Computed values

We ran HSE06 hybrid DFT on rhombohedral mercury cadmium chloride (Hg2Cd3Cl10) (#166) and found that its calculated minimum vertical gap between the valence and conduction bands is 3.61 eV. We ran r2SCAN meta-GGA on orthorhombic strontium calcium zinc fluoride (SrCaZnF6) (#63) and found that its density ρ is 4.22 g/cm3, its energy relative to competing phases is 51 meV per atom and its E_coh is 4.82 eV per atom. When hexagonal dysprosium vanadium oxide (DyVO4) (#180) is calculated with DFT (PBEsol), the enthalpy of formation is -2.96 eV per atom. We ran r2SCAN meta-GGA on CaAuPb (Pnma) and found that its density ρ is 9.71 g/cm3, its energy relative to competing phases is -20 meV per atom, its E_coh is 3.44 eV per atom and its DOS at E_F is 0.32 per eV per atom. When Al2O3: α-Al2O3 with 1 Hf added, and 1 Al and 2 O removed, in charge state +1, structure d0318a is calculated with r2SCAN meta-GGA, the energy referenced to the starting point is 0.03 eV. We ran HSE06 hybrid DFT on O3-NaCoO2 (R-3m) and found that its calculated minimum vertical gap between the valence and conduction bands is 4.23 eV. We ran HSE06 hybrid DFT on tetragonal lithium zinc tin oxide (Li2ZnSnO4) (#82) and found that its calculated energy band gap is 3.64 eV. When Ni2Si (Pnma) (compare: mixture) is calculated with DFT (PBEsol), the E_g (PBEsol) is 0.00 eV. As measured, Ni2Si (Pnma) has a band gap of 0 eV (metallic, no gap). We ran r2SCAN meta-GGA on tetragonal K2CdSiO4 (#82) and found that its cell volume per atom is 15.8 Å3/atom. We ran r2SCAN meta-GGA on CaTi(BO3)2 (P-31c) and found that its density ρ is 3.25 g/cm3, its energy relative to competing phases is 15 meV per atom and its E_coh is 6.66 eV per atom. We ran r²SCAN+rVV10 on orthorhombic CsSiN2H (#64) and found that its net magnetization is 0.00 μB/atom. When tetragonal strontium tin arsenide (SrSnAs2) (#140) is calculated with r²SCAN+rVV10, the net magnetization is 0.00 μB/atom.